According to PET-MAD-S 1.6 (machine-learned potential), LaAlO3 (lanthanum aluminum oxide) [I4/mcm] has an energy difference ΔE with respect to the R-3c phase of 0.65 meV atom⁻¹.
At the PW91 level, ferroelectric LN [R3c] shows an energy difference ΔE with respect to the R-3c phase of -25.82 meV atom⁻¹.